DFT results

formula & symmetry & method & remark & result \\
\hline
Mo$_2$N (001) [I4$_1$/amd]/CoPt (001) [P4/mmm] stack & - & r2SCAN+rVV10 & - & separation work 3.59 J/m2; smallest cross-interface atomic separation 2.22 Å; Φ(Mo$_2$N) − Φ(CoPt) -0.764 eV \\
Ti$_2$N (210) [P4$_2$/mnm] contact to SrGeTeO$_6$ (11$\bar{2}$0) [P312] & - & r2SCAN+rVV10 with HSE06 band edges & this method failed a lab check: a barrier's change between two metals on one substrate & φ$_{Bn}$ 1.56 eV; φ$_{Bp}$ 3.69 eV \\
SrPd$_5$ (10$\bar{1}$0) [P6/mmm]/La$_2$O$_3$ (0001) [P$\bar{3}$m1] stack & - & r2SCAN+rVV10 & this method failed a lab check: work of separation & separation work 1.17 J/m2 \\
monoclinic Ca$_3$Al$_2$As$_4$ & C2/c, No. 15 & r2SCAN+rVV10 & - & magnetic moment per atom 0.00 μ_B/atom \\
HoAs (100) [Fm$\bar{3}$m] contact to InGaP$_2$ (001) [P$\bar{4}$m2] [zincblende (100)] & - & r2SCAN+rVV10 with HSE06 band edges & this method failed a lab check: a barrier's change between two metals on one substrate; 4f levels left out & φ$_{Bn}$ 1.39 eV; φ$_{Bp}$ 0.391 eV \\
rhombohedral CoNiSi$_4$ & R$\bar{3}$m, No. 166 & DFT-r2SCAN & - & bulk modulus B$_0$ 188 GPa \\
Rb$_2$CaH$_4$ (001) [I4/mmm]/ErNiSb (100) [F$\bar{4}$3m] stack & - & r2SCAN+rVV10 & - & separation work 0.960 J/m2; smallest cross-interface atomic separation 1.59 Å; interfacial dipole energy -2.75 eV \\
4H-SiC with an a-Nb$_{0.7}$Hf$_{0.3}$O$_{2.35}$ overlayer & - & r2SCAN with hybrid band edges & a learned potential made the glass & hole barrier from 4H-SiC into Nb$_{0.7}$Hf$_{0.3}$O$_{2.35}$ 2.33 eV \\